DFT results

## tetragonal GaNiMg4 [I422, #97]
PET-OMat-S (machine-learned potential) results
formation enthalpy: -0.18 eV atom⁻¹

## BiSb3 [R-3m]
SevenNet-l3i5 (machine-learned potential) results
formation enthalpy: -0.01 eV atom⁻¹

## cubic SnTi3C [Pm-3m, #221]
r²SCAN results
formation enthalpy: -0.67 eV atom⁻¹

## tetragonal GaHg2CuS4 [I-4, #82]
r2SCAN+rVV10+SOC results
formation enthalpy: -0.53 eV atom⁻¹

## Au2CdSiSe2Te2 [C2]
AM05 results
formation enthalpy: -0.06 eV atom⁻¹

## monoclinic In3Hg3AsP2Se3 [Cm, #8]
PET-OMat-S (machine-learned potential) results
formation enthalpy: -0.23 eV atom⁻¹

## Heusler TiCo2Mn [Fm-3m, #225]
r²SCAN results
remark: doubtful
formation enthalpy: -0.40 eV atom⁻¹

## triclinic PbSn2Ge3Te6 [P1, #1]
LDA results
remark: doubtful: it includes the strain energy of another functional's geometry
formation enthalpy: -0.17 eV atom⁻¹

## hexagonal MoSnS2Se2 [P-6m2, #187]
r2SCAN+rVV10 results
formation enthalpy: -0.48 eV atom⁻¹

## tetragonal ordered BaSe0.75Te0.25 [I4/mmm, #139]
GGA-PBEsol results
formation enthalpy: -1.98 eV atom⁻¹

## orthorhombic IrMnSrAs2 [F222, #22]
LDA results
remark: doubtful: it includes the strain energy of another functional's geometry
formation enthalpy: -0.59 eV atom⁻¹

## chalcopyrite CdGeP2 [I-42d]
GGA-PBEsol results
formation enthalpy: -0.09 eV atom⁻¹
measured: formation enthalpy = -97.2 kJ/mol